First-principles data

Ir3Si2 in P-3m1, No. 164
functional: PET-OMat-S (machine-learned potential)
V/N: 14.5 Å³/atom

Pb3SnSe4 in C2/m
functional: PBEsol
V/N: 27.9 Å³/atom

Mn2Nb5Ta5 in Pmma, No. 51, 2 + 2 superlattice
functional: SevenNet-l3i5 (machine-learned potential)
ΔHf: 0.03 eV per atom

CdInBiSe in R3m
functional: PBEsol
V/N: 32.8 Å³/atom

HfRuSi in P-6m2
functional: optB88-vdW
ΔHf: -0.63 eV per atom

Ni2Nb in Fd-3m, No. 227
functional: r2SCAN
theoretical energy band gap: 0.00 eV

MoNbS4 in R3m, No. 160, 1 + 1 superlattice
functional: LDA
remark: doubtful: it includes the strain energy of another functional's geometry
ΔHf: -1.25 eV per atom

InScTe2 in P-6m2, No. 187, 2 + 2 superlattice
functional: PBEsol
V/N: 29.2 Å³/atom